First-principles data

Within r²SCAN+rVV10, an unsupported (010) nanosheet comprising 6 cationic layers of m-Hf₀.₅Zr₀.₅O₂ (P21/c) (alternating planes of hafnium and zirconium, subjected to a biaxial strain of +3%, pristine surfaces) (remark: not checked against measurements) is found to have an effective coordination number in cation layer 1 (counted from the surface, mean of both faces) of 5.2, an effective coordination number in cation layer 2 (counted from the surface, mean of both faces) of 6.4 and an effective coordination number in cation layer 3 (counted from the surface, mean of both faces) of 6.45.